Calculated properties

r2SCAN predicts that ScCu₂Au (#139) has a resistivity–mean free path product along the worst axis of 20.3 ×10⁻¹⁶ Ω m².